MS-B86bl gives cubic RbCdF3 in Pm-3m, #221 a V/N of 18.5 Å³ per atom.
r2SCAN predicts that IrF4 in Fdd2 (at 2.5 GPa) has a largest local magnetic moment (spin contribution) of 0.696 Bohr magnetons.
PBEsol gives orthorhombic CuMgSe2 in Cmc2_1, #36 a formation enthalpy of -0.53 eV atom⁻¹.
r2SCAN predicts that AuSi4P2 in C2/m has a D(E) averaged from about 0.2 eV below to about 0.2 eV above E_F of 0.261 states/eV per atom.
r2SCAN gives hexagonal RbKNaSb in P-6m2, #187 a formation enthalpy of -0.57 eV atom⁻¹.
LDA predicts that MgHgS2 in P3m1 (remark: without LO-TO splitting) has a highest phonon wavenumber at q = 0 (without LO–TO splitting) of 345 cm^-1.
r2SCAN gives HfZr2Pt4Ge4 in Immm (at 6 GPa) a unit-cell edge length a of 4.046 angstrom, a lattice parameter b of 6.824 angstrom, a c-axis lattice parameter of 13.25 angstrom, a density ρ of 13.00 g/cm^3, a mean NN distance of 2.552 angstrom and a minimum distance from Zr to its nearest neighbors of 2.902 angstrom.
LDA (VWN) predicts that rhombohedral KTmS2 in R-3m, #166 has a D(E) averaged from about 0.2 eV below to about 0.2 eV above E_F of 3.384 states/eV per atom, a Fermi velocity averaged over the Fermi surface of 0.401 10⁵ m/s, a spin polarization near the Fermi level of -94.69 % and a largest local magnetic moment (spin contribution) of 1.636 Bohr magnetons.
r2SCAN gives hexagonal Ag3Sn in P6_3/mmc, #194 (+0.8% biaxial strain in the (10-10) plane) an E(ε) − E(0) of 0.709 meV atom⁻¹ and an average of the two in-plane principal stresses (tension taken as positive) of 0.760 GPa.
HSE06 predicts that monoclinic CaGe3Te4 in Pm, #6 has a photon energy at which the absorption coefficient reaches 10 μm⁻¹ of 1.290 eV, a R(589 nm) of 53.69 %, a refractive index n (λ = 589 nm) of 4.194, a k at 589 nm of 3.041, a refractive index n (λ = 193 nm) of 1.311 and a k at 193 nm of 2.140.
PBEsol gives tetragonal Ag4InSn2Sb in I4/mmm, #139 a D(E) averaged from about 0.2 eV below to about 0.2 eV above E_F of 0.461 states/eV per atom.
vdW-DF2 predicts that trigonal In3N2Sb in P31m, #157 (+2% uniaxial strain along [0001], other dimensions held) has a D(E) averaged from about 0.4 eV below to about 0.4 eV above E_F of 0.240 states/eV per atom.
PET-MAD-S 1.6 (machine-learned potential) predicts that tetragonal CoZn6Pd in P4/mmm, #123 (at 15 GPa) has a V/N of 11.9 Å³ per atom.
SevenNet-0 (machine-learned potential) gives rhombohedral CaSb2RuO6 in R3, #146 (-4.5% uniaxial strain along [0001]) a V/N of 14.0 Å³ per atom.
HISS gives infinite-layer nickelate GdNiO2 a bulk modulus B of 173 GPa.
r2SCAN predicts that Sc2Al3SiGe in P-1 (+4.5% biaxial strain in the (001) plane) has a V/N of 18.4 Å³ per atom.